Zn on Ga's site next to Zn on Ga's site in wurtzite GaN (P63mc) (charge 0, spin 1, about Cs symmetry, nucleus: Ga with 4 N at 1.92 to 1.97 Å, 3.3 Å from the atom with the most spin) was studied in PBEsol on HSE06 geometries (remark: probably depends on the cell's size), where its quadrupole coupling eQVzz/h of ⁶⁹Ga equals -10.2 MHz and its net spin on the atom (in its Voronoi cell) equals 0.002 electrons.
Substitutional Zn on the Ga site neighboring substitutional Mg on the Ga site (Zn<sub>Ga</sub>–Mg<sub>Ga</sub>) in beta-Ga<sub>2</sub>O<sub>3</sub> (charge -1, spin 1/2, on the Ga site with 4 O at a mean 1.84 Å and the Ga site with 6 O at a mean 2.00 Å, about C1 symmetry, nucleus: Ga with 4 O at 1.83 to 1.87 Å, 3.36 Å from the atom with the most spin) was studied in PBEsol on HSE06 geometries, where its quadrupole coupling eQVzz/h of ⁶⁹Ga equals -17.4 MHz and its net spin on the atom (in its Voronoi cell) equals -0.001 electrons.